{"compound": "hafnium pentatelluride", "system": "isolated sheet", "method": "DFT-r2SCAN", "work function [eV]": 4.41}
{"compound": "Ga₆SSe₂Te₆", "system": "isolated sheet", "method": "DFT-r2SCAN", "remark": "doubtful", "work function [eV]": 5.16}